Mo(110) (clean surface), surface Mo atom (bonded to 10 Mo, and to C of the adsorbate; level with the adsorbate-free surface's top heavy atom; one of 3 alike) beside intact adsorbed Mo(C6H6)2, 0.89 nm⁻² coverage | r2SCAN+rVV10 (remark: partly dissociated, with a bond stretched by over 18%) | shortest bond length Mo-Mo 2.64 Å | longest bond length Mo-Mo 3.19 Å | bond length Mo-C (to the adsorbate) 2.46 Å